Calculated properties

1. ZnO:Ce (P6_3mc, N_Ce = 8.8×10²⁰ cm⁻³, substitutional on 2.08% of the Zn sublattice), periodic charge-neutral dopants, lattice of the undoped crystal from r2SCAN, site point group m, no spin-orbit coupling: TASK on r2SCAN geometries (remark: not checked against measurements; another form is close in energy, and other methods may prefer it; the relaxation didn't fully converge) Ce share of the CB edge 1.2 %, energy of the minority-spin conduction band edge relative to the majority-spin edge 0.017 eV